First-principles data

[DD-PBE0 on HSE06 geometries] alpha-Al2O3 in R-3c, Y on Al's site next to Y on Al's site, charge +1, spin 1/2, about C1 symmetry, nucleus: O with 3 Al at 1.88 to 2.01 Å and 1 Y at 2.51 Å, with the most spin: ¹⁷O isotropic hyperfine coupling constant = -54.3 MHz, ¹⁷O dipolar hyperfine coupling T (A∥ = a_iso + 2T) = -103 MHz, e²qQ/h for ¹⁷O = -10.8 MHz, net spin within the atom's Voronoi cell = 0.639 electrons